First-principles data

Crystal  Symmetry  Functional  Remark  E<sub>f</sub> [eV/atom]
CaLi2AlS4  I-42m  r2SCAN  -  -1.45
tetragonal Y<sub>3</sub>RhZn<sub>2</sub>  P4/mmm  PBEsol  -  -0.51
rhombohedral Mg<sub>2</sub>Sc<sub>2</sub>Pt<sub>3</sub>  R-3m  LDA  doubtful: it includes the strain energy of another functional's geometry  -0.98
monoclinic Ga<sub>4</sub>NAs<sub>3</sub>  Cm  r2SCAN+D4  -  -0.32
Zn2SnSiAs4  I-4  r2SCAN+D3(BJ)  -  -0.25
monoclinic TaMo<sub>2</sub>N  C2/m  MACE-MPA-0 (machine-learned potential)  -  -0.38
tetragonal IrPO<sub>4</sub>  I4<sub>1</sub>md  MACE-MPA-0 (machine-learned potential)  -  -1.25
orthorhombic Cu<sub>3</sub>BiS<sub>2</sub>Te<sub>2</sub>  Cmm2  PET-OMat-S (machine-learned potential)  -  0.04